First-principles data

DFT (r2SCAN) run on AlPtTi in P-62m finished: width of the hyperbolic frequency range = 0.23 eV, average imaginary part of the interband relative permittivity (800–2500 nm) = 32
DFT (r2SCAN) run on B20Na3 in Cmmm finished: width of the hyperbolic frequency range = 0.59 eV, average imaginary part of the interband relative permittivity (800–2500 nm) = 4.1
DFT (r2SCAN) run on P2Pd8Sn in C2/m finished: width of the hyperbolic frequency range = 0.00 eV, average imaginary part of the interband relative permittivity (800–2500 nm) = 36
DFT (r2SCAN) run on Ba3Ga2Sn2 in Immm finished: width of the hyperbolic frequency range = 0.18 eV, average imaginary part of the interband relative permittivity (800–2500 nm) = 11
DFT (r2SCAN) run on In7Rh4Y3 in C2/m finished: width of the hyperbolic frequency range = 0.00 eV, average imaginary part of the interband relative permittivity (800–2500 nm) = 44
DFT (r2SCAN) run on AuPd5Zr6 in C2/m finished: width of the hyperbolic frequency range = 0.00 eV, average imaginary part of the interband relative permittivity (800–2500 nm) = 46
DFT (r2SCAN) run on As4Cu3RhSr2 in P-4m2 finished: width of the hyperbolic frequency range = 0.00 eV, average imaginary part of the interband relative permittivity (800–2500 nm) = 34
DFT (r2SCAN) run on BaCaZn in I4mm finished: width of the hyperbolic frequency range = 0.00 eV, average imaginary part of the interband relative permittivity (800–2500 nm) = 31
DFT (r2SCAN) run on AgCa2Ni2 in Immm finished: width of the hyperbolic frequency range = 0.00 eV, average imaginary part of the interband relative permittivity (800–2500 nm) = 26
DFT (r2SCAN) run on Al6Sc5Zr in Immm finished: width of the hyperbolic frequency range = 0.00 eV, average imaginary part of the interband relative permittivity (800–2500 nm) = 26
r2SCAN+rVV10 run on Ag4Cl5 in P-1 finished: width of the hyperbolic frequency range = 0.22 eV, average imaginary part of the interband relative permittivity (800–2500 nm) = 3.3
DFT (r2SCAN) run on PtRh2V in P4/mmm finished: width of the hyperbolic frequency range = 0.00 eV, average imaginary part of the interband relative permittivity (800–2500 nm) = 66
DFT (r2SCAN) run on GaMg3Sr2 in R-3m finished: width of the hyperbolic frequency range = 0.00 eV, average imaginary part of the interband relative permittivity (800–2500 nm) = 38
DFT (r2SCAN) run on Co2LaMn in R-3m finished: width of the hyperbolic frequency range = 0.00 eV, average imaginary part of the interband relative permittivity (800–2500 nm) = 32
DFT (r2SCAN) run on Pt2CuZn5 in I4/mmm finished: width of the hyperbolic frequency range = 0.00 eV, average imaginary part of the interband relative permittivity (800–2500 nm) = 23
DFT (r2SCAN) run on GaNi7 in P-6m2 finished: width of the hyperbolic frequency range = 0.00 eV, average imaginary part of the interband relative permittivity (800–2500 nm) = 53